DFT results

## MnP-type FeP [Pnma], +2.25% shear strain between [010] and [001]
PW91 results
remark: doubtful
density of states within about 0.2 eV of the Fermi level: 0.284 states/eV per atom

## ZrMoN₂ [P6̄m2]
SCAN results
density of states within about 0.2 eV of the Fermi level: 0.433 states/eV per atom
mean Fermi velocity: 2.646 10⁵ m/s

## Ag₃Zn₃SnGe [Pm]
GGA-PBEsol results
mean distance from the Ag site to its 12 nearest neighbours: 2.906 Å

## La₂SbO₂ [I4/mmm]
r2SCAN+rVV10 results
remark: doubtful: it includes the strain energy of another functional's geometry
formation energy: -3.0 eV/atom

## PbCdTe₂ [R3̄m]
GGA-PBE results
density of states within about 0.2 eV of the Fermi level: 0.118 states/eV per atom

## Mn₂SbPSe₆ [R3]
rVV10 results
net magnetic moment: 0.8 μB/atom

## 10H-ZnS [P63mc], +1.6% biaxial strain in the (0001) plane
GGA-PBEsol results
calculated smallest direct gap: 1.855 eV
experiment: unstrained ZnS (sphalerite, F-43m): band gap = 3.54 eV (298 K)

## BaZrO₂Se [P4/mmm]
PET-MAD-S 1.6 (machine-learned potential) results
remark: without LO-TO splitting
highest zone-center phonon frequency: 341 cm-1

## WMo3S8 [Pmm2], at 1.5 GPa
PBE+D3(BJ) results
lattice constant a: 3.136 Å
lattice constant b: 11.87 Å
lattice constant c: 5.433 Å
density: 5.977 g/cm³
mean distance to the nearest neighbour: 2.395 Å
shortest distance from S to its first shell of neighbours: 2.394 Å

## YSc₂N₃ [I4/mmm], +2.4% biaxial strain parallel to (001)
rev-vdW-DF2 results
remark: without LO-TO splitting
highest zone-center phonon frequency: 597 cm-1

## TaNbC₂ [P6̄m2], +1.6% biaxial strain parallel to (0001)
r2SCAN meta-GGA results
calculated band gap: 0.0 eV

## NaLiNb2O6 [R3], +1.5% biaxial strain in the (11-20) plane
PET-OMat-S (machine-learned potential) results
energy relative to the unstrained cell: 2.010 meV/atom
mean in-plane stress, positive in tension: 1.620 GPa

## Mg3Zn3S5Se [P3m1]
PBEsol+U results
mean electron effective mass: 0.20 m_e

## SrAs₂O₆ [P3̄1m], using the CaAs₂O₆ cell parameters
r2SCAN meta-GGA results
shear modulus (Hill average): 79.71 GPa
Young's modulus (Hill average): 208.2 GPa
elastic constant C11: 371.6 GPa
elastic constant C12: 161.9 GPa
elastic constant C13: 112.7 GPa

## Sc₃InGa₂N₆ [Cm], -0.75% biaxial strain parallel to (001)
GGA-PBEsol results
energy relative to the unstrained cell: 1.169 meV/atom
mean in-plane stress, positive in tension: -2.384 GPa

## TlIn₃SbBi₃ [Amm2], +3% biaxial strain parallel to (001)
GGA-PBE results
volume: 31 Å³/atom

## HfSSe [P6̄m2]
PBE+D3(BJ) results
density: 7.039 g/cm³
mean distance to the nearest neighbour: 2.625 Å
lattice constant a: 3.571 Å
lattice constant c: 12.37 Å
mean distance from the Hf site to its 6 nearest neighbours: 2.625 Å

## TiW₃Al₂C₂ [P3m1]
GGA-PBEsol results
lattice constant a: 2.989 Å
lattice constant c: 13.55 Å
density: 10.72 g/cm³
mean distance to the nearest neighbour: 2.268 Å

## VW₃CN₃ [P3m1]
GGA-PBE results
formation energy: -0.5 eV/atom

## CsCu2F3 [Cmcm]
WC results
formation energy: -1.6 eV/atom

## CoNiAl₂ [Pmn2₁]
GGA-PBEsol results
density: 5.723 g/cm³
mean distance to the nearest neighbour: 2.404 Å
lattice constant a: 2.720 Å
lattice constant b: 6.199 Å
lattice constant c: 5.905 Å
mean distance from the Al site to its 8 nearest neighbours: 2.504 Å

## Si2CN4 [Aea2]
MACE-MPA-0 (machine-learned potential) results
formation energy: -0.7 eV/atom

## NaLi₂VO₄ [Pmn2₁]
PBE+U results
lattice constant a: 7.000 Å
lattice constant b: 5.415 Å
lattice constant c: 5.145 Å

## Zr4CN3 [Cmmm], -0.75% biaxial strain in the (001) plane
MACE-MPA-0 (machine-learned potential) results
volume: 12 Å³/atom